Within B3LYP-D4/C-PCM, the second intermediate in the aqueous cleavage of the Si-N bond of SiF3-N(SiH3)2 (a cluster model of silicon nitride) by acid hydrolysis with H3O⁺ (3 further explicit waters, etchant at 1 mol/L, associative path; at this point: adduct) is found to have a Si–N distance to the leaving group of 1.731 angstrom, a Si–O distance to the incoming group of 1.692 angstrom and an angle of the new bond relative to the bond to the leaving group of 123 °. a regular Ge-Ge bond near the interface of nitrided GeO2 on Ge(001) (1.1 Å into the Ge from interface 2, total charge 0, reaction: among the atoms of Ge-Ge + H2O, a step that breaks Ge-Ge and O-H and forms Ge-H and Ge-H) was studied in HSE06 (remark: one path at one site in one model; a more direct path may be much lower; not checked against measurements), where its forward reaction barrier equals 2.25 eV and its barrier height for the reverse reaction equals 1.20 eV. SiMe3Cl adsorbed on amorphous Al2O3 with 7.2 F per nm² (coverage 0.90 per nm², intact) was studied in RPBE-D3//r2SCAN+rVV10 (remark: not checked against measurements; one small patch, and a learned potential made the glass; the surface is metastable, as it has a lower form), where its E_slab+ads − E_slab − E_ads,free equals -0.90 eV. The (10-11) facet of tantalum silicide (TaSi2) (P6_422, no. 181) (outer planes as cut: TaSi/Si/Si/Si at depths of 0.0/0.5/1.1/1.2 Å) was studied in r2SCAN+rVV10//rev-vdW-DF2 (remark: not checked against measurements), where its workfunction equals 4.13 eV. In experiments on TaSi2 (P6222), the work function is 4.71 eV (298 K).